First-principles data

## bond scission of adsorbed SiBr₃CH₃ that gives SiBr₂CH₃* and Br* on molybdenum (110)
r2SCAN+rVV10//rev-vdW-DF2 results
remark: the same calculation in rev-vdW-DF2 missed its lab check; further bonds break past the saddle
transition-state energy relative to the adsorbed reactant: 0.06 eV
apparent activation energy relative to the gas-phase reactant: -1.05 eV

## B2(ads) → 2 B(ads) on mixed-terminated (Al/Sc) Al₃Sc(111)
optB88-vdW//rev-vdW-DF2 results
remark: the same calculation in rev-vdW-DF2 missed its lab check; the surface itself rearranges; an adsorbed atom has sunk below the surface; the saddle has no imaginary mode on a rigid slab
transition-state energy relative to the adsorbed reactant: 2.67 eV

## decomposition of an adsorbed C6 chain to adsorbed CCCC and adsorbed C2 on aluminum-terminated Al₃Ta(110), chain-C6: a chain of bare carbon atoms
r2SCAN+rVV10//rev-vdW-DF2 results
remark: the same calculation in rev-vdW-DF2 missed its lab check
transition-state energy relative to the adsorbed reactant: 1.25 eV

## elementary step CH₃C(C)C(C)CH₃* + * → CH₃C(C)CCH₃* + C* on Ru(0001)
RPBE//rev-vdW-DF2 results
transition-state energy relative to the adsorbed reactant: 1.36 eV

## reaction Rh(hfac)(CO)* → Rh(hfac)* + CO* on Rh(111), hfac: hexafluoroacetylacetonate
r2SCAN+rVV10//rev-vdW-DF2 results
remark: the same calculation in rev-vdW-DF2 missed its lab check; the slab's lower magnetic state isn't used
transition-state energy relative to the adsorbed reactant: 0.48 eV

## surface reaction COH_ads → CO_ads + H_ads on NiAl(110), Al/Ni termination
r2SCAN+rVV10//rev-vdW-DF2 results
remark: the same calculation in rev-vdW-DF2 missed its lab check
transition-state energy relative to the adsorbed reactant: 0.95 eV

## Al(CH₃)BrCl* → AlBrCl* + CH₃* on Al-terminated Al₃Ti(110)
r2SCAN+rVV10//rev-vdW-DF2 results
remark: the same calculation in rev-vdW-DF2 missed its lab check; the top lies below the separated reactants or products
transition-state energy relative to the adsorbed reactant: 0.33 eV
apparent activation energy relative to the gas-phase reactant: -1.58 eV

## reaction Al(Me-amd)(C2H5)* → Al(C2H5)* + Me-amd* on Al-terminated RuAl(100), Me-amd: N,N'-dimethylacetamidinate
RPBE//rev-vdW-DF2 results
transition-state energy relative to the adsorbed reactant: 0.46 eV